OH-terminated amorphous Al2O3 (7.2 OH nm⁻²), reaction O-H* + HfCl4 → O-HfCl3* + HCl at a full inhibitor layer of acetylacetone (enol) (bound by Hacac + OH* → C5H7O2* + H2O; 3.6 per nm²), A = 1.11 nm², P = 10 Pa / transition-state theory on rev-vdW-DF2//r2SCAN+rVV10 (remark: not checked against measurements; one patch of a glass that a learned potential made; the slab has a lower form; with estimated vibrations) / log10 of the rate constant of the reaction from the adsorbed state in s⁻¹ (250 °C) -9.4
amorphous SiO2 with 4.1 OH per nm², reaction O-[C4H12NSi]* + HfCp(NMe2)3 → O-Hf(C5H5)(NMe2)2* + [C4H12NSi]NMe2 (HfCp(NMe2)3 = (cyclopentadienyl)tris(dimethylamido)hafnium) at a full inhibitor layer of bis(dimethylamino)dimethylsilane (bound by SiMe2(NMe2)2 + H* → SiC4H12N* + C2H7N; 2.1 per nm²), less one molecule per cell,, 1.45 nm² cell, gas at 10 Pa / transition-state theory on HSE06-D3(BJ)//r2SCAN+rVV10 (remark: not checked against measurements; one patch of a glass that a learned potential made; the reference layer relaxed to a lower form; the slab has a lower form; with estimated vibrations) / log10 of the rate constant of the reaction from the adsorbed state in s⁻¹ (250 °C) -9.7
bare (110) face of tungsten, reaction Hf(MeCp)2Me(OMe) → Hf(MeCp)2(OMe)* + Me* (Hf(MeCp)2Me(OMe) = methoxo(methyl)bis(methylcyclopentadienyl)hafnium) at a full inhibitor layer of acetic acid (bound by AcOH → C2H3O2* + ½ H2; 7.4 per nm²), less one molecule per cell,, A = 1.48 nm², P = 10 Pa / transition-state theory on optB88-vdW//r2SCAN+rVV10 (remark: not checked against measurements; from a constrained structure, not a true saddle; the inhibitors move aside, over an unknown barrier; with estimated vibrations) / log10 of the rate constant of the reaction from the adsorbed state in s⁻¹ (250 °C) -29.0
amorphous Si3N4 with 4.3 NH2 and 4.3 NH per nm², carrying the product of N-H* + Ru(C6H6)(chd) → N-Ru(C6H6)(chd·H)*, reaction Ru(C6H6)(chd·H)* + H2 → RuH(C6H6)* + chd·H2, A = 1.16 nm², P = 10 Pa / transition-state theory on optB88-vdW//r2SCAN+rVV10 (remark: not checked against measurements; a lower path may exist; a spin crossing wasn't calculated; its edge-sharing tetrahedra may be unusually reactive; one patch of a glass that a learned potential made; the precursor's own reaction is doubtful; the slab has a lower form; with estimated vibrations) / log10 of the rate constant of the reaction from the adsorbed state in s⁻¹ (250 °C) 6.5
OH-terminated amorphous HfO2 (6.7 OH nm⁻²), reaction [C6H6N]* + HfCl4 → Cl* + [C6H6N]HfCl3 at a full inhibitor layer of aniline (bound by aniline + OH* → C6H6N* + H2O; 4.2 per nm²), less one molecule per cell,, A = 1.19 nm², P = 10 Pa / transition-state theory on ωB97M-V//r2SCAN+rVV10 (remark: not checked against measurements; from a constrained structure, not a true saddle; one patch of a glass that a learned potential made; the products lie above the transition state; with estimated vibrations) / log10 of the rate constant of the reaction from the adsorbed state in s⁻¹ (250 °C) 7.0
bare (111) face of copper, reaction Hf(NMe2)4 → Hf(NMe2)3* + NMe2* (Hf(NMe2)4 = tetrakis(dimethylamido)hafnium) at a full inhibitor layer of butylphosphonic acid (bound by BuPO3H2 → PC4H10O3* + ½ H2; 5.4 per nm²), less one molecule per cell,, A = 1.48 nm², P = 10 Pa / transition-state theory on optB88-vdW//r2SCAN+rVV10 (remark: not checked against measurements; a surface atom is drawn up, over an unknown barrier; from a constrained structure, not a true saddle; the inhibitors move aside, over an unknown barrier; the reference layer relaxed to a lower form; with estimated vibrations) / log10 of the rate constant of the reaction from the adsorbed state in s⁻¹ (250 °C) -21.8
bare (110) face of molybdenum, reaction [O]* + MoO2Cl2 → Cl* + [O]MoO2Cl* at a full inhibitor layer of acetic acid (bound by AcOH → C2H3O* + O* + ½ H2; 3.9 per nm²), A = 1.54 nm², P = 10 Pa / transition-state theory on optB88-vdW//r2SCAN+rVV10 (remark: not checked against measurements; an unconfirmed saddle; with estimated vibrations) / log10 of the rate constant of the reaction from the adsorbed state in s⁻¹ (400 °C) 3.2
native-oxide model for ruthenium consisting of a disordered RuO2 layer on Ru(0001) with 3.8 OH per square nanometre, reaction Hf(NMe2)4 → C8H23HfN4* + H* (by C-H scission; Hf(NMe2)4 = tetrakis(dimethylamido)hafnium) at a full inhibitor layer of (dimethylamino)trimethylsilane (bound by SiMe3(NMe2) + H* → SiC3H9* + C2H7N; 2.5 per nm²), A = 1.57 nm², P = 10 Pa / transition-state theory on optB88-vdW//r2SCAN+rVV10 (remark: not checked against measurements; its electronic state is in doubt; one patch of a glass that a learned potential made; with estimated vibrations) / log10 of the rate constant of the reaction from the adsorbed state in s⁻¹ (250 °C) -3.9
bare (0001) face of ruthenium, reaction RuCpEt(CO)2 → Ru(C5H5)Et(CO)* + CO* (RuCpEt(CO)2 = dicarbonyl(cyclopentadienyl)(ethyl)ruthenium) at a full inhibitor layer of acetylacetone (enol) (bound by Hacac → C5H7O2* + ½ H2; 2.5 per nm²), less one molecule per cell,, A = 1.57 nm², P = 10 Pa / transition-state theory on optB88-vdW//r2SCAN+rVV10 (remark: not checked against measurements; from a constrained structure, not a true saddle; the top may be a constrained point on the way into the layer; with estimated vibrations) / log10 of the rate constant of the reaction from the adsorbed state in s⁻¹ (250 °C) 4.8
OH-terminated amorphous Ta2O5 (4.7 OH nm⁻²), reaction RuCpEt(CO)2 → Ru(C5H5)Et(CO)* + CO (RuCpEt(CO)2 = dicarbonyl(cyclopentadienyl)(ethyl)ruthenium), A = 1.27 nm², P = 10 Pa / transition-state theory on HSE06-D3(BJ)//r2SCAN+rVV10 (remark: r2SCAN+rVV10 missed its lab check on sticking probabilities; one patch of a glass that a learned potential made; the saddle may be that of another motion; the slab has a lower form; with estimated vibrations) / log10 of the rate constant of the reaction from the adsorbed state in s⁻¹ (250 °C) -7.9
hydroxylated monoclinic ZrO2(-111), with 4.5 bridging OH per nm², carrying the product of O-H* + MoO2Cl2 → O-MoO2Cl* + HCl, reaction MoO2Cl* + H2 → (MoO2Cl·H2)* (with its H-H bond parted), A = 1.33 nm², P = 10 Pa / transition-state theory on ωB97M-V//r2SCAN+rVV10 (remark: not checked against measurements; the precursor's own reaction is doubtful; with estimated vibrations) / log10 of the rate constant of the reaction from the adsorbed state in s⁻¹ (250 °C) -6.9
clean TiN (100) facet, reaction Ru(PhEt)(Et-chd) → Ru(PhEt)* + Et-chd* (Ru(PhEt)(Et-chd) = (1-ethyl-1,4-cyclohexadiene)(ethylbenzene)ruthenium) at a full inhibitor layer of ethanol (bound by EtOH → C2H5O* + ½ H2; 6.7 per nm²), A = 1.78 nm², P = 10 Pa / transition-state theory on rev-vdW-DF2//r2SCAN+rVV10 (remark: not checked against measurements; a surface atom is drawn up, over an unknown barrier; from a constrained structure, not a true saddle; its electronic state is in doubt; with estimated vibrations) / log10 of the rate constant of the reaction from the adsorbed state in s⁻¹ (250 °C) -52.3
bare (0001) face of cobalt, reaction Ru(EtCp)2 → Ru(EtCp)* + EtCp* (Ru(EtCp)2 = bis(ethylcyclopentadienyl)ruthenium) at a full inhibitor layer of 3-hexyne (bound by hexyne → C6H9* + ½ H2; 3.4 per nm²), less one molecule per cell,, A = 1.47 nm², P = 10 Pa / transition-state theory on optB88-vdW//r2SCAN+rVV10 (remark: not checked against measurements; from a constrained structure, not a true saddle; with estimated vibrations) / log10 of the rate constant of the reaction from the adsorbed state in s⁻¹ (250 °C) -13.7